Computed values

amorphous InGaZnO4 of low density (4.75 g/cm³), Ga atom (bonded to 4 O; 3.47 Å from the defect) at interstitial H (charge -1; as a hydroxyl; nearest metals Zn at 2.5 Å, In at 2.8 Å, Ga at 2.9 Å, In at 2.9 Å and Ga at 3.5 Å); DFT-r2SCAN (remark: not checked against measurements; a learned potential made the glass; it may ionize in a larger cell; metals trap two of the electrons, and in HSE06 such forms are almost never as stable as charge +1; includes a lasting rearrangement of the glass; without the cell's charged background, about 0.2 eV higher per unit of positive charge; with the core hole its sign may differ); initial-state Ga 1s binding-energy shift (relative to its element's mean in the defect-free film) -0.15 eV; initial-state Ga 1s binding-energy shift (relative to the same atom without the defect) 0.21 eV